At the r2SCAN+rVV10 level, a free-standing (001) slab of polar orthorhombic (Pca21) HfO2 with 8 cation layers (P ∥ c, 1×2 cell, 1 O²⁻ moved (P− face → P+ face) per 52 Å²) (remark: not checked against measurements) shows a (d_7,8 − d_bulk)/d_bulk for cation planes numbered from the +P face of 7.2 %.